Computed values

The (11-20) face of ScMgS2 [R-3m] (slab thickness = 10.8 Å) was studied in r2SCAN, where its surface energy equals 1.09 J/m2.
The (010) face of CdCu2SiSSe3 [Cm] (slab thickness = 11.9 Å) was studied in r2SCAN, where its surface energy equals 0.54 J/m2.
The (100) surface of Pt7AlGe2 [I4/mmm] (6.0 Å film) was studied in PBEsol, where its surface energy equals 1.80 J/m2.
The (110) face of AlLa2Si [P21/m] (slab thickness = 10.0 Å) was studied in HISS (remark: doubtful: it includes the strain energy of another functional's geometry), where its surface energy equals 1.18 J/m2.
Within PET-OMat-S (machine-learned potential), the (100) face of ZrY2P3 [I4/mmm] (slab thickness = 7.7 Å) is found to have a surface energy of 1.37 J/m2.
The (11-20) face of TiZr2N [P63/mmc] (slab thickness = 6.3 Å) was studied in r2SCAN+D3(BJ)-ATM+SOC (remark: doubtful: it includes the strain energy of another functional's geometry), where its surface energy equals 2.25 J/m2.
The (10-10) face of La4AsTe3 [R-3m] (slab thickness = 3.8 Å) was studied in HSE06 (remark: doubtful: it includes the strain energy of another functional's geometry), where its surface energy equals 0.85 J/m2.
Within r2SCAN, the (11-20) face of ZrYPSe [R3m] (slab thickness = 7.5 Å) is found to have a surface energy of 1.35 J/m2.
The (100) face of AuPd5 [C2/m] (slab thickness = 9.0 Å) was studied in AM05 (remark: doubtful: it includes the strain energy of another functional's geometry), where its surface energy equals 1.64 J/m2.
The (11-20) face of La3N2S [P-3m1] (slab thickness = 3.8 Å) was studied in r2SCAN+SOC, where its surface energy equals 0.79 J/m2.
Within MS-B86bl, the (100) face of AuNiPdTi [I-4m2] (slab thickness = 9.6 Å) (remark: doubtful: it includes the strain energy of another functional's geometry) is found to have a surface energy of 2.10 J/m2.
The (11-20) face of ordered Ba0.5Sr0.5ZnSi0.5Sn0.5 [P3m1] (slab thickness = 8.9 Å) was studied in vdW-DF2 (remark: doubtful: it includes the strain energy of another functional's geometry), where its surface energy equals 0.72 J/m2.
Within PBEsol, the (10-10) surface of Sr2LaAg6 [P6/mmm] (14.2 Å film) is found to have a surface energy of 0.83 J/m2.
Within PBEsol, the (11-20) face of NbTa2VC4 [R3m] (slab thickness = 6.2 Å) is found to have a surface energy of 3.49 J/m2.
The (010) face of AlGa2B2As5 [Cm] (slab thickness = 5.6 Å) was studied in r2SCAN, where its surface energy equals 0.84 J/m2.
The (001) face of WTa2 [I4/mmm] (slab thickness = 14.6 Å) was studied in r2SCAN+SOC, where its surface energy equals 2.86 J/m2.
The (10-10) surface of Sr2MgS3 [P-3m1] (14.0 Å film) was studied in PBEsol, where its surface energy equals 0.92 J/m2.
Within HSE06, the (10-10) face of Ga6YCa2 [P6/mmm] (slab thickness = 19.0 Å) (remark: doubtful: it includes the strain energy of another functional's geometry) is found to have a surface energy of 0.96 J/m2.
Within r2SCAN+D3(BJ)-ATM, the (10-10) face of CuHf6Te2 [P-62m] (slab thickness = 6.5 Å) is found to have a surface energy of 1.53 J/m2.
The (001) surface of YS2 [P21/c] (7.7 Å film) was studied in LDA (remark: doubtful: it includes the strain energy of another functional's geometry), where its surface energy equals 1.02 J/m2.
Within r2SCAN, the (001) face of Pd2Pt3Fe4 [C2/m] (slab thickness = 23.0 Å) is found to have a surface energy of 2.07 J/m2.
Within SevenNet-l3i5+D3(BJ) (machine-learned potential), the (100) face of ordered BaSe0.5Te0.5 [Pmmn] (slab thickness = 11.9 Å) is found to have a surface energy of 0.65 J/m2.
The (11-20) face of Al2CrNb3C2 [P3m1] (slab thickness = 4.6 Å) was studied in r2SCAN, where its surface energy equals 2.55 J/m2.
The (0001) face of Bi6AuPd3Sb2 [R-3] (slab thickness = 11.9 Å) was studied in MS-B86bl (remark: doubtful: it includes the strain energy of another functional's geometry), where its surface energy equals 0.72 J/m2.
The (110) surface of WMo2Co2 [I4mm] (4.4 Å film) was studied in HSE12 (remark: doubtful: it includes the strain energy of another functional's geometry), where its surface energy equals 2.95 J/m2.
The (11-20) face of RhTi2N [R-3m] (slab thickness = 7.3 Å) was studied in PBEsol, where its surface energy equals 2.48 J/m2.
Within r2SCAN, the (11-20) surface of Ba6IrPt [R-3] (11.4 Å film) is found to have a surface energy of 0.47 J/m2.
The (110) face of MgBaH4 [Cmcm] (slab thickness = 3.9 Å) was studied in r2SCAN+SOC, where its surface energy equals 0.54 J/m2.
Within HISS, the (11-20) surface of Ba2IrNiZn6 [R-3m] (13.2 Å film) (remark: doubtful: it includes the strain energy of another functional's geometry) is found to have a surface energy of 0.98 J/m2.
The (110) face of IrKCs2H6 [Fm-3m] (slab thickness = 6.2 Å) was studied in HSE06, where its surface energy equals 0.28 J/m2.
Within PBEsol, the (001) surface of LaSn [Cmcm] (13.2 Å film) is found to have a surface energy of 0.90 J/m2.
Within PBEsol, the (11-20) face of NiIrSi4 [R-3m] (slab thickness = 3.9 Å) is found to have a surface energy of 1.54 J/m2.